2D SnGeSe<sub>2</sub> (SnS prototype), top Ge+Se, bottom Sn+Se, relaxed from a polar start / r2SCAN+rVV10 (remark: not checked against measurements) / lattice constant along the armchair direction: 4.599 angstrom / lattice constant along the zigzag (ZZ) axis: 3.956 angstrom / thickness measured from the bottom atomic plane to the top atomic plane: 2.78 angstrom / armchair component of the polar cation displacement: 0.499 angstrom / 2D electric polarization in the plane of the sheet: 410 pC/m / electrostatic potential difference (top vacuum minus bottom vacuum): -0.392 V
Janus monolayer Pb<sub>2</sub>SSe of SnS type with Pb–S in the top sublayer and Pb–Se in the bottom sublayer, relaxed from a polar start / LDA (remark: not checked against measurements; it has no polar well) / lattice constant along the armchair direction: 4.213 angstrom / lattice constant along the zigzag (ZZ) axis: 4.213 angstrom / thickness measured from the bottom atomic plane to the top atomic plane: 2.77 angstrom / armchair component of the polar cation displacement: 0.000 angstrom / electrostatic potential difference (top vacuum minus bottom vacuum): 0.079 V
an SnS-type monolayer of PbGeS2 (Ge and S above, Pb and S below), relaxed from a polar start / r²SCAN (remark: not checked against measurements) / lattice constant along the armchair direction: 4.439 angstrom / lattice constant along the zigzag (ZZ) axis: 3.890 angstrom / thickness measured from the bottom atomic plane to the top atomic plane: 2.75 angstrom / armchair component of the polar cation displacement: 0.470 angstrom / 2D electric polarization in the plane of the sheet: 356 pC/m / electrostatic potential difference (top vacuum minus bottom vacuum): -1.359 V